Benchmark for jeppeite (K2Ti6O13)

Young's modulus: calculated: r²SCAN+rVV10 158 GPa; r2SCAN meta-GGA 155 GPa | lab: 274.4 GPa (single crystal, whisker, along whisker axis); 280 GPa (single crystal, whisker, tensile); 274 GPa (single crystal, 298 K, whisker, along its axis)
Density: calculated: HSEsol 3.68 g/cm³; HSE06 hybrid DFT 3.59 g/cm³; r2SCAN meta-GGA 3.57 g/cm³; r²SCAN+rVV10 3.61 g/cm³; r²SCANh 3.6 g/cm³ | lab: 3.3 g/cm³ (single crystal, 298 K)
Lattice thermal conductivity at 300 K: calculated: Boltzmann equation in the hybrid HSE06, by the Boltzmann equation in HSE06 4.01 W/(m K); r2SCAN meta-GGA 4.2 W/(m K) | lab: 3.52 W/(m K) (thermal conductivity, ceramic, 300 K, 2.2% porosity)